HSE06-D3(BJ)//r²SCAN+rVV10 run on amorphous HfO2 surface with an OH density of 6.7 nm⁻², reaction C5H9O2* + H* → tBuCOOH at a full inhibitor layer of pivalic acid (bound by tBuCOOH + OH* → C5H9O2* + H2O; 3.3 per nm²), surface cell area 1.19 nm² (remark: r2SCAN+rVV10 missed its lab check on layers' densities and losses; one patch of a glass that a learned potential made) finished: reaction energy (to the separated products) = 2.42 eV
HSE06-D3(BJ)//r²SCAN+rVV10 run on otherwise bare Si(001)-(2×1), reaction SiH2* → SiH* + H* (decomposition of an adsorbed fragment; the group's H moves to a surface Si atom that is bonded to its site) bridging neighbouring atoms of two dimers in one row (Si and Ge), 2.36 nm² supercell (remark: not checked against measurements) finished: reaction energy (to the product, at the best site found) = -0.44 eV
HSE06-D3(BJ)//r²SCAN+rVV10 run on methylated amorphous SiO2 as a model for SiOCH, with 2.8 Si–CH3 nm⁻² and 1.4 OH nm⁻², reaction O-H* + HBpin → O-B(pin)* + H2 (HBpin = pinacolborane), surface cell area 1.45 nm² (remark: not checked against measurements; one patch of a glass that a learned potential made; the slab may have a lower form) finished: reaction energy (from the separated reactants to the adsorbed products) = -1.33 eV, reaction energy (from the separated reactants to the separated products) = -1.22 eV, desorption energy of the gaseous product = 0.10 eV
r²SCAN+rVV10//rev-vdW-DF2 run on elementary step CH2CHC(O)CHCC* + O* → CHCHC(O)CHCC* + OH* on Rh(211) (remark: not checked against measurements; the slab's lower magnetic state isn't used) finished: reaction energy (each species adsorbed separately) = -0.07 eV
RPBE//rev-vdW-DF2 run on the reaction SiF4* → SiF3* + F* on Si-terminated MnP-type RhSi(011) (axes b < a < c) (remark: not checked against measurements) finished: reaction energy (each species adsorbed separately) = -0.69 eV
rev-vdW-DF2 run on hydrogenation of the surface acac ligand to Hacac* by N2H4*, leaving NH2NH*, on Mo(110), Hacac: acetylacetone (enol), acac: acetylacetonate (remark: not checked against measurements) finished: reaction energy (each species adsorbed separately) = -0.02 eV
PBE0-D3(BJ) on r²SCAN+rVV10 geometries run on amorphous SiOC (9 at.% C, no H, modeled as Si42C10O64), reaction Si-C + H2 → Si-H + H-C of one molecule with one Si-C bond, local environment of one typical 1.89 Å bond: 3 O and 1 C around the attacked Si, 4 Si around the leaving C, whose remaining bonds make 107°, 114° and 117° with that bond (remark: the same calculation in r2SCAN+rVV10 missed its lab check on reaction energies; the glass is a bond-switching model) finished: reaction energy (from the free gas and the empty glass, negative if favourable) = 1.45 eV
optB88-vdW//rev-vdW-DF2 run on elementary step (CH3)2NNH2* + O* → CH3N(CH2)NH2* + OH* on Ru(0001) (remark: not checked against measurements) finished: reaction energy (each species adsorbed separately) = 0.31 eV
RPBE//rev-vdW-DF2 run on reaction cyclo[C(CH2CH3)CH2CH2CHCH]* → EtCpH* + H* on Al/Ni-terminated NiAl(110), EtCpH: 1-ethylcyclopentadiene (remark: not checked against measurements) finished: reaction energy (each species adsorbed separately) = 0.17 eV
r²SCAN+rVV10//rev-vdW-DF2 run on surface reaction SiICH3* → CH3* + SiI* on the Si termination of TiSi(210) indexed with b < c < a (remark: not checked against measurements) finished: reaction energy (each species adsorbed separately) = 0.74 eV
ωB97M-V//r²SCAN+rVV10 run on bare TiO2-terminated tetragonal SrTiO3(001), etch step HF(g) → F (on 1 Ti) + H (on 1 O) (HF splitting its H-F bond, starting over Ti and O), 1.21 nm² supercell (remark: not checked against measurements) finished: reaction energy (from the separated reactants to the product) = -2.07 eV
r²SCAN+rVV10 run on H-precovered AlN(0001), reaction GaCH3(g) + H* → GaH(CH3)* (insertion in a surface bond) at a surface Al atom, H adatoms at 0.75 per surface atom, 1.00 nm² cell (remark: not checked against measurements; other bonds change too) finished: reaction energy (from the separated reactants to the product) = -2.88 eV